Simulation summary

At the PBEsol on rescaled r²SCAN geometries level, (001) cleavage through a layer of substitutional Ni on Mo sites in tetragonal MoSi<sub>2</sub> [I4/mmm] (C11b structure, 2.44 Ni per nm² or 1 per 4 primitive cells of the plane, charge-neutral cell, cleaved between atomic planes 1.33 Å apart, Si-terminated on both sides) (remark: not checked against measurements) shows a change in the relaxed work of separation per Ni atom (its segregation energy from the crystal to the new surface, negative if it embrittles) of -2.04 eV, a relative change in the relaxed work of separation (from the pure crystal's) of -15.2 % and a relaxed work of separation (both faces together) of 4.47 J/m².